Calculated properties

SiO₂ (silicon(IV) oxide), Si recoil, alpha-quartz phase, 4 bonds to oxygen, simulation cell of 180 atoms at 0 K, initial velocity roughly 3° from [0001] and 42° from head-on to a bonded neighbour, O atom 4.3 Å forward along that line and 0.9 Å off it, one run with recoil energy 46.9 eV | r²SCAN molecular dynamics | PE at 3.77 fs, referenced to the perfect lattice: 8.82 eV | PE at 5.08 fs, referenced to the perfect lattice: 11.30 eV | PE at 7.19 fs, referenced to the perfect lattice: 12.09 eV | PE at 11.07 fs, referenced to the perfect lattice: 15.23 eV | PE at 16.87 fs, referenced to the perfect lattice: 19.14 eV | PE at 24.18 fs, referenced to the perfect lattice: 25.74 eV
ZnSe (F-43m) with a substitutional gallium concentration of 1.4×10²¹ cm⁻³ (6.25% of the zinc sublattice), periodic dopants in charge state q = 0, undoped lattice parameters from r2SCAN, w/o SOC | LAK on r²SCAN geometries (remark: not checked against measurements; its carriers are neither clearly free nor bound; the conduction band edge is ill-defined) | dopant-induced energy shift of the lowest level arising from conduction-band-edge splitting in the majority-spin channel: -0.532 eV | share of spectral weight held by the lowest level resulting from the splitting of the majority-spin CBM: 66 % | change in energy on doping of the second-lowest component of the split majority-spin conduction band edge: 0.603 eV | SW of the second-lowest conduction-band-edge sublevel, majority spin: 33 %
ZrO₂:Nd (Pca2₁, 6.25% cation-site substitution, 1.56% of O sites vacant for charge balance), (111) film, +2% epitaxial strain, one Zr₃₀Nd₂O₆₃ SQS supercell | r²SCAN+rVV10 | mean Born charge of neodymium: 4.16 e | mean Born charge of zirconium: 5.35 e | mean Born charge of oxygen: -2.68 e
amorphous GaZnO_x (Ga/Zn = 1/1), O atom (bonded to 1 Ga and 3 Zn; 2.31 Å from the defect) at interstitial H (charge -1; as H on metal; nearest metals Ga at 1.5 Å, Zn at 2.1 Å, Ga at 2.7 Å, Zn at 2.9 Å and Ga at 3.1 Å) | LAK on r²SCAN geometries (remark: such values missed their lab check; a learned potential made the glass; usually not the lowest form at this charge) | C_Q(¹⁷O): -2.26 MHz
diamond cubic elemental silicon, Te–C defect pair (Te_{Si}–Cᵢ), most stable geometry for each charge state | r2SCAN meta-GGA | relaxation volume of the defect with charge +2, electron chemical potential at the VBM: 19.7 Å³ | Ω_rel for q = +2 with EF at the conduction-band minimum: 14.1 Å³ | lowest (most negative or least positive) strain derivative of the formation energy among defect orientations, (001) biaxial tension, charge state +2, Fermi level at the valence band maximum: -265 meV/% | largest (most positive) strain derivative of the formation energy among defect orientations, (001) biaxial tension, charge state +2, Fermi level at the valence band maximum: -32 meV/% | strain derivative of the defect formation energy for uniaxial stress along [110] (tensile strain positive), charge state +2, EF at the VBM, minimum over defect orientations: -159 meV/% | formation energy change per unit tensile strain under [110] uniaxial stress, highest value over orientations, q = +2, EF at the valence band maximum: 19 meV/%
the reaction Sc(MeCp)3* → Sc(MeCp)2* + (MeCp)* on Al/Sc-terminated Al3Sc(111) precovered with 3.4 C2H5 per nm², 2.03 nm² cell | harmonic transition-state theory on RPBE//rev-vdW-DF2 (remark: the barrier may be too high, as the path starts above the reactants' lowest state; only an estimate, as no saddle converged; may be too fast, as any rise to the separated fragments isn't counted) | log₁₀ of the reaction probability per gas-surface collision at 300 °C, without blocking by the layer: -37.6
TiCl₄(ads) → TiCl₃(ads) + Cl(ads) on Al₃Ti(110) (Al termination, Ti precoverage 17.9 nm⁻²), in-plane cell area 1.4 nm² | harmonic transition-state theory on r²SCAN+rVV10//rev-vdW-DF2 (remark: the same calculation in rev-vdW-DF2 missed its lab check on clean surfaces' barriers; the surface itself rearranges; the program warned about an electronic state; it may split as it lands; may be too fast, as any rise to the separated fragments isn't counted) | log10 of the rate constant of the forward reaction in s⁻¹ at 200 °C: 12.0 | log10 of the rate constant of the forward reaction in s⁻¹ at 300 °C: 12.1 | log10 of the rate constant of the forward reaction in s⁻¹ at 400 °C: 12.1
hexagonal MoP (molybdenum monophosphide) in P6̄m2, free-standing (112̄0) nanofilm (thickness 0.65 nm), thickness: 4 atomic layers, adsorbate: O (ordered, top side only), coverage: 5.6 atoms/nm² | r2SCAN meta-GGA (remark: magnetic here, unlike the bulk, perhaps spuriously) | relaxed interlayer spacing d_1,2 (layers numbered from the top): 1.684 Å | relaxed interlayer spacing d_2,3 (layers numbered from the top): 1.610 Å | relaxed interlayer spacing d_3,4 (layers numbered from the top): 1.543 Å
cubic PtAl intermetallic in P2₁3, site-exchange disorder, chemical long-range order 0.00 on a scale from 0 for random to 1 for ordered, stationary atoms, mean over directions | PBEsol + Kubo-Greenwood (remark: not checked against measurements; the lattice partly rebuilt itself on relaxing; a cell changed shape, which a film might not allow; not fully relaxed) | residual electrical resistivity: 133 μΩ·cm
an O vacancy with added NH near the interface of Al2O3 on GaN(0001), 0.8 Å into the amorphous Al2O3 from interface 1, the Ga face, (0001), of GaN against Al2O3 | r2SCAN meta-GGA (remark: one site in one model; one charge is only metastable; the glass itself may hold the carrier; the same calculation in HSE06 missed its lab check) | (+1/0) charge transition level above the VBM of GaN: -0.68 eV
reaction Cu(hfac)(vtms)* → Cu(CF3C(O)CC(CF3)O)(vtms)* + H* on Al-terminated θ-CuAl2(001) precovered with 15.9 Al per nm², 1.83 nm² cell, hfac: hexafluoroacetylacetonate, vtms: vinyltrimethylsilane, SiC5H12 | r²SCAN+rVV10//rev-vdW-DF2 (remark: the same calculation in rev-vdW-DF2 missed its lab check on clean surfaces' barriers; the barrier may be far too high, as the path may not begin at the reactant's lowest pose; the clean surface was searched harder than the layer) | change in apparent activation energy relative to the clean surface, both measured from the gas phase: 1.28 eV
gas-phase dissociative electron attachment e⁻ + ScH(iPr)2 → ScH(iPr) + iPr⁻ | ωB97M-V//ωB97X-D3(BJ) (remark: not checked against measurements) | thermochemical threshold at 0 K: 2.95 eV